clean (112̄0) surface of the 4H polytype of SiC, surface Si atom (bonded to 3 C, and to N of the adsorbate; 0.1 Å below the adsorbate-free surface's top heavy atom) beside intact adsorbed aniline, coverage 0.93 per nm² by r²SCAN+rVV10 -> smallest bond length d(Si–C) 1.77 angstrom, distance from Si to its farthest bonded C neighbor 1.89 angstrom, distance from surface Si to the bonded N atom of the adsorbate 1.98 angstrom